Simulation summary

compound  space group  case  theory  remark  result
Fe<sub>2</sub>TaP<sub>2</sub>  P-3m1, No. 164  -  DFT-HSE06  -  DOS near E<sub>F</sub> (about ±0.2 eV) 0.511 states/eV per atom
RuUSb<sub>2</sub>  P4/nmm, No. 129  -  PBEsol+SOC  doubtful  DOS near E<sub>F</sub> (about ±0.2 eV) 1.351 states/eV per atom; max. atomic spin moment m<sub>s</sub> 0.587 Bohr magnetons; maximum absolute site-resolved orbital moment m<sub>orb</sub> 0.914 Bohr magnetons
Rb2HgF6  Fm-3m  -1.6% uniaxial strain along [001]  DFT-r2SCAN  doubtful: the average over energy may be far from the value at the Fermi level itself, and can even change the other way  DOS near E<sub>F</sub> (about ±0.2 eV) 0.952 states/eV per atom
NiV<sub>5</sub>Si<sub>2</sub>  P-4m2, No. 115  -  DFT-PBEsol  -  DOS near E<sub>F</sub> (about ±0.2 eV) 1.083 states/eV per atom; Hill shear modulus 86.82 GPa; Young's modulus (Voigt–Reuss–Hill average) 229.0 GPa; elastic constant C<sub>11</sub> 296.1 GPa; elastic constant C<sub>12</sub> 196.5 GPa; elastic constant C<sub>13</sub> 124.0 GPa
SnU  P4/mmm, No. 123  -  DFT (LDA)  -  DOS near E<sub>F</sub> (about ±0.2 eV) 2.232 states/eV per atom; mean magnitude of the group velocity on the Fermi surface 1.693 10⁵ m/s; spin polarization near the Fermi level 45.18 %; max. atomic spin moment m<sub>s</sub> 1.615 Bohr magnetons
GaNbHf<sub>2</sub>  Cmcm, No. 63  -  r²SCAN+SOC  -  DOS near E<sub>F</sub> (about ±0.2 eV) 0.791 states/eV per atom
SnAu<sub>3</sub>Sr<sub>4</sub>  Pmm2, No. 25  -  DFT-r2SCAN  -  DOS near E<sub>F</sub> (about ±0.2 eV) 0.647 states/eV per atom
A15 IrV<sub>3</sub>  -  biaxially strained by +1.2% in the (110) plane  DFT-r2SCAN  doubtful  DOS near E<sub>F</sub> (about ±0.2 eV) 0.604 states/eV per atom